First-principles data

crystal  symmetry  system  functional  remark  result
α-quartz silicon(IV) oxide  P3_221, trigonal  substitutional Al impurity at the Si site paired with interstitial Cu, charge +1, C1 symmetry, local vibrational mode: the 2nd highest of 2, mostly of atoms other than the defect's Al, in a phonon gap  RPBE at r²SCAN's lattice  its lab check passed, but had no case like this; may lie within the host's longitudinal optical band  harmonic wavenumber 868 cm-1
H-passivated Si(100)-2×1 surface made up of H–Si–Si–H dimers  -  band of the bend of CH bonded to two C and Si (mixed with the bend of CH bonded to two C; C-C stretch of CH bonded to two C; the 3rd highest in wavenumber of 3 such; one mode per cell) at the reacting site after the step Si-H* + CoCp2 → Si-C5H5* + CoH(C5H5), cell area 1.2 nm²  r²SCAN+rVV10  the product may have lower forms  harmonic wavenumber 957 cm-1
Ru(0001), with a quarter layer of O in hcp hollows (2×2)  -  band of the antisymmetric C-H stretch of CH3 bonded to Al and Ru (one mode per cell) at the reacting site after the step AlMe3 → AlMe2* + Me*, 1.0 nm² cell  r²SCAN+rVV10  such values missed their lab check in r2SCAN+rVV10; the product may have lower forms  harmonic wavenumber 3065 cm-1; anharmonic wavenumber (Morse estimate) 2935 cm-1; harmonic wavenumber with D in place of H 2269 cm-1
hydroxylated monoclinic HfO2(001), with 7.6 bridging OH per nm²  -  band of the O-H stretch of OH bonded to three Hf (one mode per cell) at the reacting site before the step O-H* + O-HfCl3* → (O)2HfCl2* + HCl (earlier: HfCl4 binds at O-H and loses Cl as HCl; one surface proton had also moved), 1.1 nm² cell  GGA-PBEsol  such values missed their lab check in r2SCAN+rVV10  harmonic wavenumber 3496 cm-1
α-Al2O3  R-3c  C on O's site next to interstitial Cu, charge 0, C1 symmetry, local vibrational mode: the highest of 2  HSE06 at r²SCAN's lattice  its lab check passed, but had no case like this  harmonic wavenumber 968 cm-1
NH2/NH-terminated β-Si3N4(0001) (6.0 NH2 nm⁻², 6.0 NH nm⁻²)  -  band of the skeletal bend at CH bonded to two C and Ru (mixed with the bend of CH bonded to two C and Ru; skeletal bend at Ru bonded to five C and N; the higher in wavenumber of 2 such; 2 modes per cell) at the reacting site after the step N-H* + RuCp2 → N-Ru(C5H5)* + CpH, cell area 1.5 nm²  rev-vdW-DF2  such values missed their lab check in r2SCAN+rVV10; the product may have lower forms  harmonic wavenumber (intensity-weighted mean) 796 cm-1
CaF2  Fm-3m  interstitial F next to interstitial H, charge 0, C3v symmetry, local vibrational mode: the 2nd highest of 4, a bend or wag of H across its bond to F, 2-fold degenerate  HSE06 at r²SCAN's lattice  -  harmonic wavenumber 1193 cm-1
uncovered (111) face of rhodium  -  band of the symmetric Rh-Si stretch of Si bonded to three Rh (one mode per cell) at the reacting site after the step SiH3* → SiH2* + H* (earlier: SiH4 dissociates at its bond to H), cell area 1.0 nm²  GGA-PBEsol  such values missed their lab check in r2SCAN+rVV10; two H had left the Si atom beforehand, which the equation doesn't show; the product may have lower forms  harmonic wavenumber 387 cm-1